Task: estimate the r2SCAN result for Ti3Ga on amorphous ZrO2 (remark: a learned potential made the glass).
Answer: work function of the parted electrode 3.58 eV and unrelaxed work of separation 4.07 J/m²

Task: estimate the r2SCAN result for CdW on a ZrO₂ substrate (remark: a learned potential made the glass).
Answer: work function of the parted electrode 3.92 eV and unrelaxed work of separation 0.808 J/m²

Task: estimate the r2SCAN result for Ti₃Fe on a HfO₂ substrate (remark: a learned potential made the glass).
Answer: work function of the parted electrode 3.55 eV and unrelaxed work of separation 3.80 J/m²

Task: estimate the r2SCAN result for Mg3Sn on amorphous HfSiO4 (remark: a learned potential made the glass).
Answer: work function of the parted electrode 3.46 eV